Computed values

## amorphous Hf54Zr33Al13 oxide
r2SCAN+rVV10 results
remark: a learned potential made the glass
electronic dielectric constant: 4.36
static dielectric constant: 20.5

## amorphous Zn32Al25In25Zr18 oxide
r2SCAN+rVV10 results
remark: a learned potential made the glass
electronic dielectric constant: 3.89
static dielectric constant: 15.4

## glassy 80ZrO2·20HfO2
r2SCAN+rVV10 results
remark: a learned potential made the glass
electronic dielectric constant: 4.60
static dielectric constant: 23.8

## amorphous Ta79La14Al7 oxide
r2SCAN+rVV10 results
remark: a learned potential made the glass
electronic dielectric constant: 4.01
static dielectric constant: 18.5